Calculated properties

compound, symmetry, functional, θ_D from elastic constants [K]
Ag5Li, Pmmm, GGA-PBEsol, 232.6
In2GaNSb2, P3m1, GGA-PBEsol, 212.8